DFT results

Formula; Symmetry; Case; Method; Result; experiment
BaIn2P2; P63/mmc; -; RPBE; incompressibility 43 GPa; -
HgPSe2; R-3m; at 0.5 GPa; GGA-PBE; V/N 22 Å3/atom; -
Ge3Sn; Fm-3m; -; WC; "DOS within ~0.2 eV of E_F 0.587 states/eV per atom; ⟨v_F⟩ 10.94 10⁵ m/s"; -
Cu1 Pb1 Zr1; P6_3/mmc; -; PET-OMat-S (machine-learned potential); incompressibility 96 GPa; -
Nb2AlC MAX phase; P63/mmc; +1% biaxial strain in the (11-20) plane; GGA-PBE; theoretical bandgap 0.0 eV; unstrained Nb2AlC (MAX phase, P63/mmc): band gap = 0 eV (a metal, no gap)
zinc blende aluminum arsenide; F-43m; biaxially strained by +2.25% in the (001) plane; GGA-PBEsol; "frequency of the lowest Γ-point optical mode (negative values denote imaginary frequencies) 341.2 cm⁻¹; average high-frequency dielectric constant 9.777"; unstrained AlAs (F-43m): electronic permittivity = 8.5
Cr1 O6 Te1; Pm; -; r2SCAN+rVV10; m_e* 0.98 m_e; -
Cr2 O6 Rb1; Fd-3m; -; PW91; theoretical bandgap 0.0 eV; -